## InAl4As3Sb2 (C2)
GGA-PBEsol results
lowest ω_opt(Γ) (< 0 if imaginary): 68.74 cm-1